Calculated properties

Calculations on gaseous IrF3(OH)⁺ (singlet, cation of: trifluoro(hydroxo)iridium) with ωB97X-D3(BJ) (remark: a ground state's spin is unsure) yield a shortest center-to-ligand Ir-F distance of 1.794 Å, a longest center-to-ligand Ir–F distance of 1.855 Å, an Ir–O distance of 1.776 Å, a smallest ∠(F–Ir–F) of 94 degrees, a largest F–Ir–F bond angle of 125 degrees and a smallest ∠(F–Ir–O) of 90 degrees.

With ωB97X-D3(BJ), we obtain for gaseous IrF6⁻ (triplet, anion of: iridium hexafluoride) a shortest center-to-ligand Ir-F distance of 1.854 Å, a longest center-to-ligand Ir–F distance of 1.901 Å, a smallest ∠(F–Ir–F) of 90 degrees and a largest F–Ir–F bond angle of 180 degrees.

Calculations on gaseous IrF6⁺ (triplet, cation of: iridium hexafluoride) with ωB97X-D3(BJ) yield a shortest center-to-ligand Ir-F distance of 1.788 Å, a longest center-to-ligand Ir–F distance of 1.813 Å, a smallest ∠(F–Ir–F) of 90 degrees and a largest F–Ir–F bond angle of 180 degrees.

With PBE0-D3(BJ), we obtain for gaseous IrF5 a shortest Ir–F bond distance between the central atom and a ligand of 1.818 Å, a r_max(Ir–F), central atom to ligand of 1.877 Å, a q_IAO of the central Ir of 2.22 e and a q(Ir) of the central atom from Bader analysis of 2.49 e.